Calculated properties

BEEF-vdW predicts that antimony at the indium position (SbIn) in α-CuInSe$_{2}$ (site fraction 1/8) (remark: doubtful: it includes the strain energy of another functional's geometry) has an energy of substitution of 1.51 eV.